Calculated properties

When trigonal FeS<sub>14</sub>Si<sub>2</sub>Y<sub>6</sub> (#143) is calculated with HSE06, the electronic contribution to the dielectric constant is 6.35, the index of refraction is 2.52, the birefringence δ is 0.002, the reflectivity below the band gap is 0.186 and the electronic dipole polarizability is 72.8 Å³ per formula unit.
When Ba3InB9O18 (P63/m) is calculated with HSE06, the electronic contribution to the dielectric constant is 2.81, the index of refraction is 1.68, the birefringence δ is 0.112, the reflectivity below the band gap is 0.064 and the electronic dipole polarizability is 33.0 Å³ per formula unit.
When tetragonal AsBeLi (#129) is calculated with r2SCAN, the electronic contribution to the dielectric constant is 8.09, the ionic permittivity is 7.05, the index of refraction is 2.84, the birefringence δ is 0.322, the reflectivity below the band gap is 0.230 and the electronic dipole polarizability is 7.26 Å³ per formula unit.
We ran r2SCAN and r2SCAN+rVV10 on triclinic C<sub>7</sub>H<sub>5</sub>NdO<sub>7</sub>S (#2) and found that its electronic contribution to the dielectric constant is 3.04, its ionic permittivity is 2.70, its index of refraction is 1.74, its birefringence δ is 0.333, its reflectivity below the band gap is 0.073 and its electronic dipole polarizability is 21.6 Å³ per formula unit.
When α-gadolinium metaborate is calculated with r2SCAN and HSE06, the electronic contribution to the dielectric constant is 3.08, the ionic permittivity is 5.84, the index of refraction is 1.76, the birefringence δ is 0.087, the reflectivity below the band gap is 0.075 and the electronic dipole polarizability is 9.58 Å³ per formula unit.
We ran r2SCAN+U and HSE06 on K2TiF5 (Pnma) and found that its electronic contribution to the dielectric constant is 2.09, its ionic permittivity is 5.49, its index of refraction is 1.45, its birefringence δ is 0.011, its reflectivity below the band gap is 0.033 and its electronic dipole polarizability is 7.72 Å³ per formula unit.
We ran HSE06 on orthorhombic Cu<sub>2</sub>KSe<sub>4</sub>V (#40) and found that its electronic contribution to the dielectric constant is 5.76, its index of refraction is 2.40, its birefringence δ is 0.221, its reflectivity below the band gap is 0.169 and its electronic dipole polarizability is 29.1 Å³ per formula unit.
When monoclinic Ag<sub>2</sub>O<sub>12</sub>Te<sub>3</sub>Ti (#12) is calculated with HSE06, the electronic contribution to the dielectric constant is 3.80, the index of refraction is 1.95, the birefringence δ is 0.114, the reflectivity below the band gap is 0.103 and the electronic dipole polarizability is 30.0 Å³ per formula unit.
When cubic MgS<sub>2</sub> (#205) is calculated with r2SCAN, the electronic contribution to the dielectric constant is 5.14, the ionic permittivity is 3.42, the index of refraction is 2.27, the birefringence δ is 0.000, the reflectivity below the band gap is 0.150 and the electronic dipole polarizability is 7.88 Å³ per formula unit.
When BaCa(SO$_{4}$)$_{2}$ (No. 164) is calculated with r2SCAN (remark: has imaginary modes), the electronic contribution to the dielectric constant is 2.41, the index of refraction is 1.55, the birefringence δ is 0.014, the reflectivity below the band gap is 0.047, the electronic dipole polarizability is 14.6 Å³ per formula unit and the highest longitudinal-optic (LO) polar mode frequency is 1213 cm⁻¹.
When tetragonal Ba<sub>2</sub>CuIrO<sub>6</sub> (#87) is calculated with HSE06, the electronic contribution to the dielectric constant is 6.05, the index of refraction is 2.46, the birefringence δ is 0.219, the reflectivity below the band gap is 0.178 and the electronic dipole polarizability is 19.9 Å³ per formula unit.
We ran HSE06 on orthorhombic Mg<sub>3</sub>O<sub>7</sub>Ti<sub>2</sub> (#36) and found that its electronic contribution to the dielectric constant is 4.32, its index of refraction is 2.08, its birefringence δ is 0.054, its reflectivity below the band gap is 0.123 and its electronic dipole polarizability is 15.2 Å³ per formula unit.
We ran r2SCAN and r2SCAN+rVV10 on rhombohedral cadmium sulphide (#160) and found that its electronic contribution to the dielectric constant is 5.42, its ionic permittivity is 3.34, its index of refraction is 2.33, its birefringence δ is 0.009, its reflectivity below the band gap is 0.159 and its electronic dipole polarizability is 7.12 Å³ per formula unit. In experiments on CdS (greenockite, P63mc), the refractive index is 2.506 (at 589 nm, anisotropic crystal). In experiments on CdS (hexagonal, P63mc), the size of the birefringence is 0.023 (at 589 nm). In experiments on CdS (wurtzite, P63mc), the electronic permittivity is 5.2 (averaged).
We ran HSE06 on monoclinic MoN<sub>3</sub>Y (#11) and found that its electronic contribution to the dielectric constant is 7.08, its index of refraction is 2.66, its birefringence δ is 0.418, its reflectivity below the band gap is 0.206 and its electronic dipole polarizability is 12.4 Å³ per formula unit.
When rhombohedral CrNb<sub>3</sub>O<sub>24</sub>P<sub>6</sub> (#146) is calculated with HSE06, the electronic contribution to the dielectric constant is 3.16, the index of refraction is 1.78, the birefringence δ is 0.032, the reflectivity below the band gap is 0.078 and the electronic dipole polarizability is 47.5 Å³ per formula unit.
We ran r2SCAN on orthorhombic calcium thioaluminate (#66) and found that its electronic contribution to the dielectric constant is 4.52, its ionic permittivity is 5.27, its index of refraction is 2.13, its birefringence δ is 0.104, its reflectivity below the band gap is 0.130 and its electronic dipole polarizability is 19.9 Å³ per formula unit.
We ran HSE06 on orthorhombic CsGdHgSe<sub>3</sub> (#63) and found that its electronic contribution to the dielectric constant is 5.47, its index of refraction is 2.34, its birefringence δ is 0.404, its reflectivity below the band gap is 0.161 and its electronic dipole polarizability is 26.8 Å³ per formula unit.
We ran r2SCAN on monoclinic magnesium dimolybdate (#4) (remark: has imaginary modes) and found that its electronic contribution to the dielectric constant is 2.98, its index of refraction is 1.73, its birefringence δ is 0.112, its reflectivity below the band gap is 0.071, its electronic dipole polarizability is 15.1 Å³ per formula unit and its highest longitudinal-optic (LO) polar mode frequency is 1020 cm⁻¹.
We ran PBEsol+U on double perovskite La<sub>2</sub>O<sub>6</sub>RhZn and found that its electronic contribution to the dielectric constant is 8.58, its ionic permittivity is 17.6, its index of refraction is 2.93, its birefringence δ is 0.275, its reflectivity below the band gap is 0.241 and its electronic dipole polarizability is 21.0 Å³ per formula unit.
When orthorhombic ClO<sub>4</sub>PbRe (#31) is calculated with HSE06, the electronic contribution to the dielectric constant is 3.95, the index of refraction is 1.99, the birefringence δ is 0.077, the reflectivity below the band gap is 0.109 and the electronic dipole polarizability is 14.4 Å³ per formula unit.
When cubic cesium aluminate (#227) is calculated with HSE06, the electronic contribution to the dielectric constant is 3.00, the index of refraction is 1.73, the birefringence δ is 0.000, the reflectivity below the band gap is 0.072 and the electronic dipole polarizability is 6.41 Å³ per formula unit.
We ran r2SCAN and r2SCAN+rVV10 on monoclinic S<sub>4</sub>Sn<sub>3</sub>Sr (#6) and found that its electronic contribution to the dielectric constant is 11.0, its ionic permittivity is 18.9, its index of refraction is 3.31, its birefringence δ is 0.387, its reflectivity below the band gap is 0.287 and its electronic dipole polarizability is 36.5 Å³ per formula unit.
When tetragonal Ba<sub>3</sub>Ca<sub>2</sub>Mo<sub>2</sub>O<sub>12</sub>Sr (#115) is calculated with HSE06, the electronic contribution to the dielectric constant is 4.16, the index of refraction is 2.04, the birefringence δ is 0.001, the reflectivity below the band gap is 0.117 and the electronic dipole polarizability is 35.7 Å³ per formula unit.
We ran HSE06 on rhombohedral Cr<sub>2</sub>MnNiO<sub>6</sub> (#146) and found that its electronic contribution to the dielectric constant is 6.14, its index of refraction is 2.48, its birefringence δ is 0.030, its reflectivity below the band gap is 0.180 and its electronic dipole polarizability is 14.5 Å³ per formula unit.
When BaLa2O4 (Pnma) is calculated with r2SCAN, the electronic contribution to the dielectric constant is 4.22, the ionic permittivity is 23.8, the index of refraction is 2.05, the birefringence δ is 0.041, the reflectivity below the band gap is 0.119 and the electronic dipole polarizability is 15.5 Å³ per formula unit.
We ran HSE06 on rhombohedral CaHfS<sub>6</sub>Sc<sub>2</sub> (#146) and found that its electronic contribution to the dielectric constant is 6.22, its index of refraction is 2.49, its birefringence δ is 0.016, its reflectivity below the band gap is 0.183 and its electronic dipole polarizability is 33.7 Å³ per formula unit.
We ran r2SCAN and r2SCAN+rVV10 on tetragonal CdMgP<sub>4</sub>Sn<sub>2</sub> (#82) and found that its electronic contribution to the dielectric constant is 9.18, its ionic permittivity is 2.56, its index of refraction is 3.03, its birefringence δ is 0.056, its reflectivity below the band gap is 0.254 and its electronic dipole polarizability is 34.9 Å³ per formula unit.
We ran r2SCAN+U and HSE06 on monoclinic F<sub>11</sub>NaNiZr<sub>2</sub> (#12) (remark: has imaginary modes) and found that its electronic contribution to the dielectric constant is 2.16, its index of refraction is 1.47, its birefringence δ is 0.013, its reflectivity below the band gap is 0.036, its electronic dipole polarizability is 14.1 Å³ per formula unit and its highest longitudinal-optic (LO) polar mode frequency is 684 cm⁻¹.
We ran HSE06 on triclinic GeK<sub>2</sub>Se<sub>3</sub> (#2) and found that its electronic contribution to the dielectric constant is 4.06, its index of refraction is 2.01, its birefringence δ is 0.143, its reflectivity below the band gap is 0.113 and its electronic dipole polarizability is 22.2 Å³ per formula unit.
When monoclinic As<sub>3</sub>Ba<sub>2</sub>Cd<sub>2</sub> (#12) is calculated with r2SCAN and r2SCAN+rVV10, the electronic contribution to the dielectric constant is 11.6, the ionic permittivity is 8.15, the index of refraction is 3.40, the birefringence δ is 0.303, the reflectivity below the band gap is 0.298 and the electronic dipole polarizability is 37.3 Å³ per formula unit.
We ran r2SCAN on CdBeO2 (Pna21) and found that its electronic contribution to the dielectric constant is 4.15, its ionic permittivity is 6.02, its index of refraction is 2.04, its birefringence δ is 0.058, its reflectivity below the band gap is 0.117 and its electronic dipole polarizability is 5.14 Å³ per formula unit.
When tetragonal BaCu<sub>4</sub>O<sub>17</sub>P<sub>4</sub>Ti (#90) is calculated with r2SCAN and HSE06, the electronic contribution to the dielectric constant is 3.15, the ionic permittivity is 4.67, the index of refraction is 1.77, the birefringence δ is 0.007, the reflectivity below the band gap is 0.078 and the electronic dipole polarizability is 32.8 Å³ per formula unit.